Calculated properties

formula & symmetry & system & functional & density of states within about 0.4 eV of the Fermi energy [states/eV per atom] \\
\hline
PdTe2 & P-3m1 & neutral O interstitial, 27-atom cell & DFT (PBEsol) & 0.437 \\
IrPtSi$_2$ (100) surface & Pmn2$_1$ & 3.5 Å thick & DFT (PBEsol) & 0.612 \\